Simulation summary

Within DFT-HSE06, LiCa4Sc3 in Cmmm is found to have a ΔE_f of 0.29 eV/atom. ThPo2Br2 in C2/m was studied in DFT-r2SCAN, where its density of states within about 0.2 eV of the Fermi energy equals 0.189 states/eV per atom. A neutral aluminum vacancy defect (next to 6 Al, 2 Au and 6 Pd) in Pd5AuAl6 in P2/m (24-atom simulation cell) was studied in optB88-vdW, where its density of states within about 0.4 eV of the Fermi energy equals 0.325 states/eV per atom. Neutral interstitial nitrogen in ZrNb2MoN4 in P3m1 (relative to the pure elements, supercell of 32 atoms) was studied in SevenNet-0 (machine-learned potential), where its formation energy equals 2.22 eV. Ba3Pd4Zn4 in I-42m was studied in AM05, where its density of states within about 0.4 eV of the Fermi energy equals 0.543 states/eV per atom. Within r2SCAN+rVV10, copper replacing zinc (site 1 of 2) in Mg3CdZn2O6 in Pmm2 (on 1 of 8 sublattice sites) is found to have a total spin magnetic moment of the cell of 1 μB and a largest on-site spin moment of 0.676 μB. Within DFT-PBEsol, a neutral zinc vacancy defect (next to 4 S) in Cd4Zn2S5Te in P3m1 (relative to the pure elements, supercell of 36 atoms) is found to have a formation energy of 3.57 eV. Within DFT-r2SCAN, the Ca2AuGa(1 1 0) surface in Fm-3m (10.2 Å thick) is found to have a γ_surf of 0.72 J/m2.